DFT results

r2SCAN+rVV10 run on Ba8Au4AsP3 (Pm-3m), temperature: 300 finished: r2SCAN Boltzmann-transport lattice thermal conductivity κl along the best-conducting direction at room temperature = 1.14 W m⁻¹ K⁻¹, κL (avg., isotopically pure, 300 K, r2SCAN-BTE) = 1.14 W m⁻¹ K⁻¹, Γ_4ph/Γ_total of heat-carrying phonons at room temperature (r2SCAN, BTE) = 13.2 %, phonon mean free path at 50% cumulative lattice thermal conductivity at room temperature (BTE, r2SCAN) = 5.7 nm, phononic thermal conductivity κph parallel to the crystallographic a axis at room temperature from the BTE at the r2SCAN level = 1.14 W m⁻¹ K⁻¹, component of the lattice thermal conductivity tensor along b at room temperature (DFT-r2SCAN, BTE) = 1.14 W m⁻¹ K⁻¹
r2SCAN run on Cu2HgSiTe4 (I-4), temperature: 300 finished: r2SCAN Boltzmann-transport lattice thermal conductivity κl along the best-conducting direction at room temperature = 1.89 W m⁻¹ K⁻¹, κL (avg., isotopically pure, 300 K, r2SCAN-BTE) = 1.83 W m⁻¹ K⁻¹, Γ_4ph/Γ_total of heat-carrying phonons at room temperature (r2SCAN, BTE) = 19.7 %, phonon mean free path at 50% cumulative lattice thermal conductivity at room temperature (BTE, r2SCAN) = 86.1 nm, phononic thermal conductivity κph parallel to the crystallographic a axis at room temperature from the BTE at the r2SCAN level = 1.89 W m⁻¹ K⁻¹, component of the lattice thermal conductivity tensor along b at room temperature (DFT-r2SCAN, BTE) = 1.89 W m⁻¹ K⁻¹
r2SCAN run on H1 Li1 Nd2 O3 (Immm) finished: r2SCAN Boltzmann-transport lattice thermal conductivity κl along the best-conducting direction at room temperature = 5.83 W m⁻¹ K⁻¹
r2SCAN run on Ac1 Al1 O3 (Pm-3m), temperature: 300 finished: r2SCAN Boltzmann-transport lattice thermal conductivity κl along the best-conducting direction at room temperature = 15.78 W m⁻¹ K⁻¹, κL (avg., isotopically pure, 300 K, r2SCAN-BTE) = 15.79 W m⁻¹ K⁻¹, Γ_4ph/Γ_total of heat-carrying phonons at room temperature (r2SCAN, BTE) = 5.0 %, phonon mean free path at 50% cumulative lattice thermal conductivity at room temperature (BTE, r2SCAN) = 24.8 nm, phononic thermal conductivity κph parallel to the crystallographic a axis at room temperature from the BTE at the r2SCAN level = 15.78 W m⁻¹ K⁻¹, component of the lattice thermal conductivity tensor along b at room temperature (DFT-r2SCAN, BTE) = 15.78 W m⁻¹ K⁻¹
r2SCAN run on O4 Rb1 Tl1 Zn3 (C2), temperature: 300 finished: r2SCAN Boltzmann-transport lattice thermal conductivity κl along the best-conducting direction at room temperature = 1.68 W m⁻¹ K⁻¹, κL (avg., isotopically pure, 300 K, r2SCAN-BTE) = 1.31 W m⁻¹ K⁻¹, Γ_4ph/Γ_total of heat-carrying phonons at room temperature (r2SCAN, BTE) = 9.9 %, phonon mean free path at 50% cumulative lattice thermal conductivity at room temperature (BTE, r2SCAN) = 19.1 nm, phononic thermal conductivity κph parallel to the crystallographic a axis at room temperature from the BTE at the r2SCAN level = 1.15 W m⁻¹ K⁻¹, component of the lattice thermal conductivity tensor along b at room temperature (DFT-r2SCAN, BTE) = 1.09 W m⁻¹ K⁻¹
r2SCAN run on AlBN2 (I-42d), temperature: 300, grain: 20 finished: r2SCAN Boltzmann-transport lattice thermal conductivity κl along the best-conducting direction at room temperature = 120.13 W m⁻¹ K⁻¹, κL (avg., isotopically pure, 300 K, r2SCAN-BTE) = 115.85 W m⁻¹ K⁻¹, Γ_4ph/Γ_total of heat-carrying phonons at room temperature (r2SCAN, BTE) = 1.0 %, phonon mean free path at 50% cumulative lattice thermal conductivity at room temperature (BTE, r2SCAN) = 144.0 nm, phononic thermal conductivity κph parallel to the crystallographic a axis at room temperature from the BTE at the r2SCAN level = 120.13 W m⁻¹ K⁻¹, component of the lattice thermal conductivity tensor along b at room temperature (DFT-r2SCAN, BTE) = 120.13 W m⁻¹ K⁻¹
r2SCAN run on KZn4ScO6 (R-3m), temperature: 300 finished: r2SCAN Boltzmann-transport lattice thermal conductivity κl along the best-conducting direction at room temperature = 17.84 W m⁻¹ K⁻¹, κL (avg., isotopically pure, 300 K, r2SCAN-BTE) = 15.16 W m⁻¹ K⁻¹, Γ_4ph/Γ_total of heat-carrying phonons at room temperature (r2SCAN, BTE) = 7.7 %, phonon mean free path at 50% cumulative lattice thermal conductivity at room temperature (BTE, r2SCAN) = 30.5 nm, phononic thermal conductivity κph parallel to the crystallographic a axis at room temperature from the BTE at the r2SCAN level = 17.84 W m⁻¹ K⁻¹, component of the lattice thermal conductivity tensor along b at room temperature (DFT-r2SCAN, BTE) = 17.84 W m⁻¹ K⁻¹
r2SCAN run on chalcopyrite ZnGeAs2 (I-42d), temperature: 300 finished: r2SCAN Boltzmann-transport lattice thermal conductivity κl along the best-conducting direction at room temperature = 20.13 W m⁻¹ K⁻¹, κL (avg., isotopically pure, 300 K, r2SCAN-BTE) = 20.24 W m⁻¹ K⁻¹, Γ_4ph/Γ_total of heat-carrying phonons at room temperature (r2SCAN, BTE) = 8.3 %, phonon mean free path at 50% cumulative lattice thermal conductivity at room temperature (BTE, r2SCAN) = 210.1 nm, phononic thermal conductivity κph parallel to the crystallographic a axis at room temperature from the BTE at the r2SCAN level = 19.37 W m⁻¹ K⁻¹, component of the lattice thermal conductivity tensor along b at room temperature (DFT-r2SCAN, BTE) = 19.37 W m⁻¹ K⁻¹; vs experiment: thermal conductivity 11.3 W/(m K) (298 K)
r2SCAN run on Lu2CrO6 (P42/nnm), temperature: 300 finished: r2SCAN Boltzmann-transport lattice thermal conductivity κl along the best-conducting direction at room temperature = 5.13 W m⁻¹ K⁻¹, κL (avg., isotopically pure, 300 K, r2SCAN-BTE) = 4.17 W m⁻¹ K⁻¹, Γ_4ph/Γ_total of heat-carrying phonons at room temperature (r2SCAN, BTE) = 13.0 %, phonon mean free path at 50% cumulative lattice thermal conductivity at room temperature (BTE, r2SCAN) = 13.4 nm, phononic thermal conductivity κph parallel to the crystallographic a axis at room temperature from the BTE at the r2SCAN level = 5.13 W m⁻¹ K⁻¹, component of the lattice thermal conductivity tensor along b at room temperature (DFT-r2SCAN, BTE) = 5.13 W m⁻¹ K⁻¹
r2SCAN run on ZnInAl3As4Se (R3m), temperature: 300 finished: r2SCAN Boltzmann-transport lattice thermal conductivity κl along the best-conducting direction at room temperature = 19.01 W m⁻¹ K⁻¹, κL (avg., isotopically pure, 300 K, r2SCAN-BTE) = 15.62 W m⁻¹ K⁻¹, Γ_4ph/Γ_total of heat-carrying phonons at room temperature (r2SCAN, BTE) = 13.4 %, phonon mean free path at 50% cumulative lattice thermal conductivity at room temperature (BTE, r2SCAN) = 89.9 nm, phononic thermal conductivity κph parallel to the crystallographic a axis at room temperature from the BTE at the r2SCAN level = 19.01 W m⁻¹ K⁻¹, component of the lattice thermal conductivity tensor along b at room temperature (DFT-r2SCAN, BTE) = 19.01 W m⁻¹ K⁻¹
r2SCAN run on Ag2InGaTe4 (I-4), temperature: 300 finished: r2SCAN Boltzmann-transport lattice thermal conductivity κl along the best-conducting direction at room temperature = 1.68 W m⁻¹ K⁻¹, κL (avg., isotopically pure, 300 K, r2SCAN-BTE) = 1.68 W m⁻¹ K⁻¹, Γ_4ph/Γ_total of heat-carrying phonons at room temperature (r2SCAN, BTE) = 26.0 %, phonon mean free path at 50% cumulative lattice thermal conductivity at room temperature (BTE, r2SCAN) = 104.5 nm, phononic thermal conductivity κph parallel to the crystallographic a axis at room temperature from the BTE at the r2SCAN level = 1.68 W m⁻¹ K⁻¹, component of the lattice thermal conductivity tensor along b at room temperature (DFT-r2SCAN, BTE) = 1.68 W m⁻¹ K⁻¹
r2SCAN+rVV10 run on Mg3 S4 V1 (Pm-3m), temperature: 300 (remark: without scattering by spins) finished: r2SCAN Boltzmann-transport lattice thermal conductivity κl along the best-conducting direction at room temperature = 22.06 W m⁻¹ K⁻¹, κL (avg., isotopically pure, 300 K, r2SCAN-BTE) = 22.81 W m⁻¹ K⁻¹, phononic thermal conductivity κph parallel to the crystallographic a axis at room temperature from the BTE at the r2SCAN level = 22.06 W m⁻¹ K⁻¹, component of the lattice thermal conductivity tensor along b at room temperature (DFT-r2SCAN, BTE) = 22.06 W m⁻¹ K⁻¹, lattice thermal conductivity along the c axis at room temperature (BTE, r2SCAN) = 22.06 W m⁻¹ K⁻¹